formula  symmetry  system  theory  remark  result
Br1 F1 Ge1  C2/m  -  DFT (LDA)  -  calculated direct band gap 2.643 eV
Ta2Mo2C3  R3m  -  r²SCAN+rVV10  -  average volume per atom 11.7 Å^3/atom
NaCaBi  F-43m  -  DFT-PBEsol  -  average volume per atom 34.2 Å^3/atom
MgFePt2  P4/mmm  +1% biaxial strain in the (001) plane  revTPSS  -  net magnetization 0.90 Bohr magnetons per atom
LiKMoO4  I-4  on the lattice of LiAgMoO4  DFT-PBEsol  without LO-TO splitting  highest-frequency Γ mode without LO–TO splitting 942 cm^-1
Al3 Co1 Ge2 Nb3  P-62m  -  MACE-MPA-0 (machine-learned potential)  without LO-TO splitting  highest-frequency Γ mode without LO–TO splitting 345 cm^-1
Br3 In2 Na1  Immm  -  DFT (LDA)  -  me* 0.41 m0
Sn3HfO8  P-4m2  at 2.5 GPa  hybrid DFT (HSE06)  -  average volume per atom 13.5 Å^3/atom
As1 B4 N2 P1  P3m1  under 3 GPa  PET-OMat-S (machine-learned potential)  without LO-TO splitting  highest-frequency Γ mode without LO–TO splitting 941 cm^-1
rubidium hexabromostannate(IV) (Rb2SnBr6)  I4/m  -  hybrid DFT (HSE06)  -  calculated bandgap 2.44 eV
GeSb2S4  R-3m  -1% biaxial strain in the (0001) plane  r²SCAN+rVV10  -  calculated bandgap 0.60 eV
Hf2 V2 W3  R-3m  constrained to the Ti2V2W3 lattice  DFT (r2SCAN)  -  electronic DOS in a window of about ±0.2 eV centered on the Fermi energy 1.055 states/eV per atom
MgScCu4  F-43m  +1% uniaxial strain along [111]  SevenNet-l3i5 (machine-learned potential)  -  average volume per atom 14.7 Å^3/atom
Ni2Ta4S7O5  Amm2  -  r²SCAN+rVV10  doubtful  spin polarization ratio near the Fermi energy 13.52 %
Al2 Mg2 S2 Se3  P-3m1  uniaxial strain ε = -4.5% along [1-100]  rVV10  -  average volume per atom 22.2 Å^3/atom
Pd1 Si2 Ti2  P4/mbm  -  DFT-PBEsol  -  E_f -0.87 eV per atom